Formula & Case & Method & Remark & lg(k$_{rev}$/s⁻¹), T = 250 °C \\
\hline
bare (111) face of copper & reaction CCTBA → Co2(CO)5(C6H10)* + CO* (CCTBA = dicobalt hexacarbonyl tert-butylacetylene) at a full inhibitor layer of aniline (bound by aniline → C6H6N* + ½ H2; 5.4 per nm²), less one molecule per cell,, 1.48 nm² cell, gas at 10 Pa & transition-state theory on rev-vdW-DF2//r²SCAN+rVV10 & not checked against measurements; a higher saddle may lie on the way; a product has no bond to the surface, and might desorb; a surface atom is drawn up, over an unknown barrier; an unconfirmed saddle; with estimated vibrations & 2.8 \\